Calculated properties

ωB97M-V//ωB97X-D3(BJ) gives gas-phase CH2⁺ formation via e⁻ + C2H3F → CHF + CH2⁺ + 2e⁻ (parent molecule: fluoroethylene) a thermochemical threshold energy at 0 K of 17.20 eV. ωB97X-D3(BJ) gives gaseous WO2H(OiPr)⁺ (doublet, cation of: hydrido(isopropoxo)dioxotungsten) a shortest W-O distance (center to ligand) of 1.681 Å, a longest W-O distance (center to ligand) of 1.991 Å, a W-H distance (center to ligand) of 1.716 Å, a smallest H-W-O angle of 105 degrees, a largest H-W-O angle of 118 degrees and a smallest O-W-O angle of 108 degrees. r2SCAN-D4//ωB97X-D3(BJ) gives gaseous TeS2 (name: tellurium disulfide) (remark: this method's mean absolute error is over its lab check's limit) an adiabatic electron affinity of 2.63 eV. r2SCAN+rVV10 gives a regular Ga-O bond near the interface of Al2O3 on Ga-terminated GaAs(001) (0.6 Å into the amorphous Al2O3 from interface 1, the upper cation-terminated (001) face of GaAs against Al2O3, total charge 0, reaction: Ga-O + H2 → Ga-H + H-O) (remark: one path at one site in one model; not checked against measurements) a forward barrier of 0.92 eV, a reverse barrier of 0.41 eV and a reaction energy (final less initial state) of 0.52 eV. ωB97M-V//ωB97X-D3(BJ) predicts that gaseous MoCpMe2 (name: (cyclopentadienyl)dimethylmolybdenum) (remark: a ground state's spin is unsure) has a Mo 4d share of the orbital emptied by vertical ionization of 69 %, a C 2p share of the orbital emptied by vertical ionization of 20 %, a H 1s share of the orbital emptied by vertical ionization of 5 % and a root-mean-square radius of the orbital emptied by vertical ionization of 1.6 Å. DFT-HSE06 gives N on O's site in amorphous InGaZnO4 (at an O site originally bonded to Ga at 2.02 Å, In at 2.11 Å, In at 2.16 Å, In at 2.29 Å) (remark: a learned potential made the glass; not checked against measurements, and a related check on crystals missed; a single hole may be bound too weakly; one site in one model; includes a lasting rearrangement of the glass) an effective correlation energy U of -0.42 eV. r2SCAN+rVV10 predicts that a free-standing (001) film of 10 cation layers cut from rutile (P42/mnm) TiO2 (2×2 cell, with 12 H2O taken up on each face per 84 Å² cell) (remark: not checked against measurements; some molecules are loosely bound and turn easily; sensitive to the arrangement of H) has a magnitude of the difference between its faces' vacuum levels of 0.03 eV. RPBE on rescaled r2SCAN geometries predicts that a free-standing 0.65 nm diameter [100] nanowire of Al3Ti (I4/mmm) (D022 structure, 8 atoms per repeat, as Al6Ti2, 300 K, current along the wire) (remark: not checked against measurements) has a ballistic conductance (Fermi level shifted by -0.2 eV) of 3.65 G₀, a ballistic conductance (Fermi level shifted by -0.1 eV) of 2.86 G₀, a ballistic conductance (Fermi level shifted by +0.1 eV) of 2.31 G₀ and a ballistic conductance (Fermi level shifted by +0.2 eV) of 2.30 G₀. ωB97M-V/SMD//B3LYP-D4 with 12 explicit outer waters gives [Cu(C2H5O7P2)(H2O)4]- (solvent: water) (square pyramidal, doublet, ligand bound by 1 phosphoryl O, protonated at alcohol O and phosphoryl O; ligand, in any protonation state: 1-hydroxyethane-1,1-diphosphonate) a total intrinsic atomic orbital charge on the outer waters of -0.18 e. transition-state theory on r2SCAN+rVV10 gives the reaction RuCpEt(CO)2 → Ru(C5H5)Et(CO)* + CO (RuCpEt(CO)2 = dicarbonyl(cyclopentadienyl)(ethyl)ruthenium) on methylated amorphous SiO2 as a model for SiOCH, with 2.8 Si–CH3 nm⁻² and 1.4 OH nm⁻² (1.45 nm² cell, gas at 10 Pa) (remark: this method missed its lab check on sticking probabilities; one patch of a glass that a learned potential made; the slab may have a lower form; with estimated vibrations) a log10 of the prefactor of the reaction from the adsorbed state in s⁻¹ (250 °C) of 12.8 and a log10 of the rate constant of the reaction from the adsorbed state in s⁻¹ (250 °C) of -7.0. r2SCAN-D4//ωB97X-D3(BJ) gives the gas-phase dissociative electron attachment e⁻ + SeMe(iPr) → Se(iPr)⁻ + CH3 (remark: not checked against measurements) a thermochemical threshold energy at 0 K of 0.64 eV. PBE0-D3(BJ)//ωB97X-D3(BJ) predicts that the gas-phase abstraction Ir(EtCp)(chd) + OH → Ir(cyclo[CH2CHCHCHCHCH])(EtCp) + H2O (chd: 1,3-cyclohexadiene) (remark: the same calculation in ωB97M-V missed its lab check on activation energies; part of the path wasn't followed, so the barrier may be higher) has an activation enthalpy at 298 K (from separated reactants, doublet path) of -43.3 kJ/mol. DFT-r2SCAN predicts that gadolinium-doped wurtzite Al0.67Sc0.33N (16.7% of cation sites) (stress-free, one quasi-random Al24Sc16Gd8N48 cell) has a longitudinal sound speed along c at open circuit of 7.16 km/s. PW6B95-D3(BJ)//ωB97X-D3(BJ) gives the reaction of RhCl(PF3)2 with HCOOH to form Rh(HCOO)(PF3)2 and HCl in the gas phase (remark: the same calculation in ωB97M-V missed its lab check on activation energies; the saddle lies below the separated products) an activation enthalpy at 298 K (from separated reactants, singlet path) of -29.7 kJ/mol. rev-vdW-DF2 predicts that an adsorbed N atom on the Si-terminated TiSi(210) surface (b < c < a) (remark: this method missed its lab check) has a formation energy (against NH3(g) and H2(g)) of -0.37 eV. DFT-r2SCAN gives an O atom (bonded to 1 In, 1 Ga and 1 Zn; 2.91 Å from the defect) at interstitial H (charge +1; as a hydroxyl; nearest metals Ga at 2.4 Å, In at 2.6 Å, In at 2.6 Å, Zn at 2.7 Å and In at 2.8 Å) in In-Ga-Zn oxide (amorphous, 3:1:2 metal atomic ratio) (remark: such values missed their lab check; a learned potential made the glass) a quadrupole coupling C_Q of ¹⁷O of -3.12 MHz and a field-gradient asymmetry η of 0.75. transition-state theory on HSE06-D3(BJ)//r2SCAN+rVV10 gives the etch step (*Si)2(*SiH)SiF + HF(g) + HF(g) → (*Si)2SiF2 + *SiH2 + HF(g) (HF breaking the Si-Si dimer bond, with a second HF as the proton's relay) on Si(100) 2×1 with both atoms of every dimer bearing one H (1.18 nm² cell) (remark: r2SCAN+rVV10 missed its lab check on barriers) a log10 of the rate constant of crossing the barrier in s⁻¹ (from the adsorbed state, 25 °C) of -12.2, a log10 of the rate constant of crossing the barrier in s⁻¹ (from the adsorbed state, 250 °C) of -2.0 and a log10 of the rate constant of crossing the barrier in s⁻¹ (from the adsorbed state, 600 °C) of 3.4. harmonic transition-state theory on optB88-vdW//rev-vdW-DF2 predicts that the reaction SiH(CH3)3* → Si(CH3)3* + H* on Ir(111) precovered with 11.6 F per nm² (1.03 nm² cell) (remark: the same calculation in rev-vdW-DF2 missed its lab check on clean surfaces' barriers; an adsorbed state may be short-lived; may be too fast, as any rise to the separated fragments isn't counted) has a log10 of the forward rate constant in s⁻¹ (200 °C) of 7.7, a log10 of the forward rate constant in s⁻¹ (300 °C) of 8.3 and a log10 of the forward rate constant in s⁻¹ (400 °C) of 8.7. RPBE//rev-vdW-DF2 predicts that Ta(NH)I* + HI* formation from Ta(HI)(NH)I* on the (10-11) plane of ε-TaN with a terminating N layer (remark: this method puts whole depositions too far uphill) has a reaction energy (each species adsorbed separately) of -0.40 eV. r2SCAN+rVV10 predicts that a Cl atom (in Cl3Hf; bonded to Hf; one of 2 alike) of the adsorbed product of the step O-H* + HfCl4 → O-HfCl3* + HCl on HfO2(001) (monoclinic, hydroxylated, bridging OH at 7.6 nm⁻²) (coverage 0.95 per nm²) (remark: the product may have lower forms) has a bond length Cl-Hf of 2.38 Å and a height above the adsorbate-free surface's top heavy atom of 2.8 Å. HSE06 on r2SCAN geometries predicts that an In atom (bonded to 5 O at 2.07 to 2.33 Å) in In-Ga-Zn oxide (amorphous, 4:1:1 metal atomic ratio) (defect-free, quenched sample 2) (remark: such values missed their lab check, which had only other elements; a learned potential made the glass) has a quadrupole coupling C_Q of ¹¹⁵In of -294 MHz. spin-polarized r2SCAN+rVV10 on geometries relaxed without spin gives a SrRuO3/t-BaTiO3 (P4mm)/SrRuO3 (001) junction with RuO2-terminated electrodes at zero bias (short circuit) (17 cation planes thick, ending in BaO, cubic perovskite SrRuO3 strained to fit the film, abrupt single-domain model, with Pb in place of all the outermost cations at its top interface, polarized away from the top interface) (remark: the same calculation in HSE06 missed its lab check; a band edge is near the Fermi level in r2SCAN+rVV10, so carriers may spill into the film) an electron barrier (interface that the polarization points away from) of 0.84 eV, an electron barrier (interface that the polarization points toward) of 0.18 eV, a hole barrier (interface that the polarization points away from) of 1.37 eV and a hole barrier (interface that the polarization points toward) of 2.03 eV. ωB97M-V/SMD//B3LYP-D4 gives the aqueous cleavage of the Si-O bond of Si(OSiH3)(OH)2-OSiH3 (a cluster model of SiO2) by H2SO4 (3 further explicit waters, etchant at 1 mol/L, its parts already together, associative path) (remark: this method missed its lab check) a gas-phase electronic part of the Gibbs energy barrier at 25 °C of -29.7 kJ/mol, a continuum solvation part of the Gibbs energy barrier at 25 °C of 27.8 kJ/mol, a zero-point part of the Gibbs energy barrier at 25 °C of 7.4 kJ/mol, a thermal enthalpy part of the Gibbs energy barrier at 25 °C of -5.3 kJ/mol and an entropic (-TΔS) part of the Gibbs energy barrier at 25 °C of 70.0 kJ/mol. PBE0-D3(BJ) gives the gas-phase reaction SiF3(NEtMe) → SiHF3 + MeN=CHMe a magnitude of the transition state's imaginary frequency of 699 cm-1, a C-H distance in the transition state (breaking bond) of 1.847 Å, a Si-N distance in the transition state (breaking bond) of 1.815 Å and a Si-H distance in the transition state (forming bond) of 1.644 Å. ωB97X-D3(BJ) gives MoCl5 + Al(CH3)3 → Mo(CH3)Cl4 + Al(CH3)2Cl (gas-phase ligand exchange) a Mo-C distance (new bond in the first product) of 2.09 Å, a Mo-C Mayer bond order (new bond in the first product) of 1.12, a Hirshfeld charge on the Mo in the first product of 0.66 e, a Al-Cl distance (new bond in the second product) of 2.11 Å, a Al-Cl Mayer bond order (new bond in the second product) of 1.14 and a Hirshfeld charge on the Al in the second product of 0.58 e. optB88-vdW//rev-vdW-DF2 gives the reaction cyclo[CH(SiI3)CHCHCHCH]* → (Cp)* + SiI3* on Sc/Si-terminated ScSi(010) (axes c < a < b) (remark: the same calculation in rev-vdW-DF2 missed its lab check; it probably has a faster way to split; only an estimate, as no saddle converged; a reactant or product has no intact minimum) an energy of the transition state relative to the gas-phase reactant of -1.64 eV. DD-PBE0 + transition-state theory with r2SCAN prefactors predicts that amorphous indium gallium zinc oxide (In:Ga:Zn = 1:2:1 in atomic ratio) with interstitial hydrogen (171-atom sample no. 2) (remark: a learned potential made the glass; the activation energy is too high, to judge by measurements) has an activation energy of the defect's diffusivity (charge +1, 100 to 400 °C) of 1.34 eV and a log10 of the diffusivity's Arrhenius prefactor in cm²/s (charge +1, 100 to 400 °C) of -1.6. transition-state theory on optB88-vdW//r2SCAN+rVV10 gives the reaction O-H* + MoO2Cl2 → O-MoO2Cl* + HCl at a full inhibitor layer of bis(dimethylamino)dimethylsilane (bound by SiMe2(NMe2)2 + H* → SiC4H12N* + C2H7N; 2.3 per nm²), less one molecule per cell, on hydroxylated ZrO2(-111) in the monoclinic phase, with 4.5 bridging OH/nm² (1.33 nm² cell, gas at 10 Pa) (remark: not checked against measurements; with estimated vibrations) a Arrhenius activation energy of desorption of the gaseous product (400 °C) of 0.36 eV and a log10 of the rate constant of desorption of the gaseous product in s⁻¹ (400 °C) of 12.5. r2SCAN + Landauer transport predicts that the bcc Mo(110) / fluorite PtAl2(110) junction (listed from the bottom up, matched at 14:4 surface cells, strained by up to 2.5%, each crystal's close-packed rows turned from the last one's by 14°) (remark: this method missed its lab check on sharp joins of pure metals; an idealized interface) has a specific resistance of 1.62 fΩ m², a mean electron reflection probability (incident from the lower Mo) of 67.0 %, a mean electron reflection probability (incident from the upper PtAl2) of 57.5 % and a Landauer conductance per area of 0.3835 ×10¹⁵ S/m². r2SCAN+rVV10 on rescaled rev-vdW-DF2 geometries predicts that a single Ag_Si defect 2.7 Å beneath the Si-terminated IrSi(011) surface (axes b < a < c) (remark: the same calculation in rev-vdW-DF2 missed its lab check on pure metals; reference state: a whole plane shifted sideways, so it may depend on the slab's size) has a segregation energy (from the like site 4.5 Å deep, negative if this site is favored) of -0.02 eV. r2SCAN+rVV10 on rescaled rev-vdW-DF2 geometries gives S in place of one Al atom in the top plane of the Al/Ir-terminated IrAl(110) surface (S relaxes off the site) (remark: the same calculation in rev-vdW-DF2 missed its lab check on pure metals) a substitution energy (S taken from gaseous H2S minus H2, Al returned to solid Al) of 1.36 eV and a segregation energy (from the like site 4.4 Å deep, negative if this site is favored) of -3.50 eV. LAK + Landauer transport gives C at the Σ7 (111) twist grain boundary in fcc Cu (interstitial, 0.86 solute atoms per nm²) (remark: the same calculation in r2SCAN missed its lab check on pure metals' clean boundaries; the solute changed the boundary's structure; may not be converged) a specific resistance added to the clean boundary's of 0.071 fΩ m², a specific resistance of 0.176 fΩ m², a mean electron reflection probability of 16.4 % and a Landauer conductance per area of 0.9330 ×10¹⁵ S/m².